Simulation summary

w-AlN, vacancy–beryllium complex (V_Al–Be_Al), overall spin moment 1 μB when the defect charge is -1, 0 μB when it is -2
functional: DD-r²SCAN
remark: the spin is unsure; may be a broken-symmetry spin state; the pair isn't bound at some charges
double acceptor level (2-/1-) above Ev: 2.81 eV
double acceptor level (2-/1-) below Ec: 3.84 eV